formula	system	functional	remark	result
HfS2:N (space group P-3m1) with N substituting 5.56% of S, [N_S] = 1.7×10²¹ cm⁻³	bulk layered crystal, periodic array of neutral dopants, at the undoped r2SCAN+rVV10 lattice, no spin-orbit coupling	LAK on r²SCAN+rVV10 geometries	not checked against measurements	hole–dopant coupling strength (RMS matrix element × cell volume, Δk = 0.76 Å⁻¹, 0.24 eV from the VBM) 25 eV Å³
Cd-doped InAlP2 (P-4m2, 1.4×10²¹ cm⁻³, 12.5% of In sites substituted)	ordered alloy, periodic array of neutral dopants, at the undoped r2SCAN lattice, no spin-orbit coupling	LAK on r²SCAN geometries	not checked against measurements	hole–dopant coupling strength (RMS matrix element × cell volume, Δk = 0.78 Å⁻¹, 0.21 eV from the VBM) 83 eV Å³
c-Ge (Fd-3m) at a substitutional Be doping level of 3.4×10²⁰ cm⁻³ (atomic fraction 0.781%)	periodic array of neutral dopants, at the undoped r2SCAN lattice, no spin-orbit coupling, conduction band edge taken at L	TASK on r²SCAN geometries	not checked against measurements	hole–dopant coupling strength (RMS matrix element × cell volume, Δk = 0.48 Å⁻¹, 0.28 eV from the VBM) 73 eV Å³
AlP (space group F-43m) doped with Cd to 1.5×10²¹ cm⁻³ (6.25% substitution of Al)	periodic array of neutral dopants, at the undoped r2SCAN lattice, no spin-orbit coupling	r²SCAN	not checked against measurements	hole–dopant coupling strength (RMS matrix element × cell volume, Δk = 0.81 Å⁻¹, 0.16 eV from the VBM) 110 eV Å³
InAlP2 (P-4m2) with Cd on 3.12% of the Al sites (3.4×10²⁰ cm⁻³)	ordered alloy, periodic array of neutral dopants, at the undoped r2SCAN lattice, no spin-orbit coupling	LAK on r²SCAN geometries	not checked against measurements	hole–dopant coupling strength (RMS matrix element × cell volume, Δk = 0.48 Å⁻¹, 0.17 eV from the VBM) 170 eV Å³
bulk BP (F-43m) in which 1.56% of the phosphorus sites are occupied by carbon (impurity density 6.7×10²⁰ cm⁻³)	periodic array of neutral dopants, at the undoped r2SCAN lattice, no spin-orbit coupling	r²SCAN	not checked against measurements	hole–dopant coupling strength (RMS matrix element × cell volume, Δk = 0.60 Å⁻¹, 0.33 eV from the VBM) 15 eV Å³
Ge (Fd-3m) with Cd on 3.12% of the Ge sites (1.4×10²¹ cm⁻³)	periodic array of neutral dopants, at the undoped r2SCAN lattice, no spin-orbit coupling, conduction band edge taken at L	TASK on r²SCAN geometries	not checked against measurements	hole–dopant coupling strength (RMS matrix element × cell volume, Δk = 0.78 Å⁻¹, 0.40 eV from the VBM) 230 eV Å³
InAlP2 (P-4m2) with C on 3.12% of the P sites (6.8×10²⁰ cm⁻³)	ordered alloy, periodic array of neutral dopants, at the undoped r2SCAN lattice, no spin-orbit coupling	LAK on r²SCAN geometries	not checked against measurements	hole–dopant coupling strength (RMS matrix element × cell volume, Δk = 0.55 Å⁻¹, 0.19 eV from the VBM) 30 eV Å³